DFT results

Task: estimate the r2SCAN result for 2H-CuGaO2 (P63/mmc).
Answer: rms vibrational amplitude of copper in the c direction at 298 K 0.059 angstrom, rms displacement of Cu perpendicular to c at 298 K 0.112 angstrom, rms vibrational amplitude of gallium in the c direction at 298 K 0.072 angstrom, rms displacement of Ga perpendicular to c at 298 K 0.058 angstrom, rms vibrational amplitude of oxygen in the c direction at 298 K 0.063 angstrom and rms displacement of O perpendicular to c at 298 K 0.070 angstrom

Task: estimate the r2SCAN result for monoclinic O5Te2 (P21, No. 4).
Answer: second-order elastic constant C44 30.4 GPa, second-order elastic constant C55 21.2 GPa, second-order elastic constant C66 112 GPa, second-order elastic constant C15 -9.3 GPa, second-order elastic constant C25 -7.8 GPa and second-order elastic constant C35 -14.7 GPa

Task: estimate the r2SCAN+U result for triclinic NiO2Se (P1, No. 1) (absolute temperature 300 K).
Answer: phonon thermal conductivity 3.4 W/(m K), monoisotopic lattice thermal conductivity 3.4 W/(m K), phonon thermal conductivity κph in grains of size 100 nm 2.4 W/(m K), lattice contribution to the thermal diffusivity 1.4 mm²/s, volumetric heat capacity at constant volume 2.34 MJ/(m³ K) and heat-capacity-weighted anharmonic phonon linewidth as a percentage of frequency 3.0

Task: estimate the r2SCAN result for Ca2Mg2As2O (I4/mmm) (at 300 K).
Answer: phonon thermal conductivity 7.7 W/(m K), monoisotopic lattice thermal conductivity 7.8 W/(m K), phonon thermal conductivity κph in grains of size 100 nm 5.7 W/(m K), lattice contribution to the thermal diffusivity 3.9 mm²/s, volumetric heat capacity at constant volume 1.97 MJ/(m³ K) and heat-capacity-weighted anharmonic phonon linewidth as a percentage of frequency 1.4

Task: estimate the r2SCAN result for tetragonal Ba3Ti2O7 (barium titanium oxide) (I4/mmm, No. 139) (remark: has imaginary modes; without LO-TO splitting).
Answer: top zone-centre optical mode 608 1/cm

Task: estimate the r2SCAN result for tetragonal GeHf2O8Zr (I-42m, No. 121).
Answer: rms vibrational amplitude of oxygen in the c direction at 298 K 0.074 angstrom and rms displacement of O perpendicular to c at 298 K 0.084 angstrom

Q: What does r2SCAN with spin–orbit coupling give for orthorhombic TiPdSi (titanium palladium silicide) (Pnma, No. 62) (remark: The undoped crystal's own electrons and holes change the coefficient by 10 μV/K or more up to 10²¹ per cm³ at 300 K, up to 10²¹ at 600 K and up to 10²¹ at 900 K, and the second set's often at heavier doping and lower temperature too. Those values hang on the overlap, and on giving electrons and holes the same relaxation time. HSE06 gives these bands no gap)?
A: The undoped electrical conductivity over relaxation time along the a axis at 300 K is 18 ×10¹⁸ per Ω m s, the undoped electrical conductivity over relaxation time along the a axis at 600 K is 24 ×10¹⁸ per Ω m s, the undoped electrical conductivity over relaxation time along the a axis at 900 K is 32 ×10¹⁸ per Ω m s, the b-axis electrical conductivity per relaxation time σ/τ of the undoped material at 300 K is 27 ×10¹⁸ per Ω m s, the b-axis electrical conductivity per relaxation time σ/τ of the undoped material at 600 K is 34 ×10¹⁸ per Ω m s and the b-axis electrical conductivity per relaxation time σ/τ of the undoped material at 900 K is 42 ×10¹⁸ per Ω m s.

Q: What does HSE06 give for CsPdAlF6 (Pnma)?
A: The optical permittivity ε_opt is 2.30, the refractive index n is 1.52, the optical anisotropy Δn is 0.058, the R (below Eg) is 0.042 and the electronic polarizability αe is 10.0 Å³ per formula unit.